the reaction SiH4* → SiH3* + H* on Si-terminated Mo3Si(110) precovered with 3.0 CO per nm², 1.35 nm² cell; r2SCAN+rVV10//rev-vdW-DF2 (remark: not checked against measurements); reaction energy relative to isolated adsorbed species, without coadsorbate interactions 0.06 eV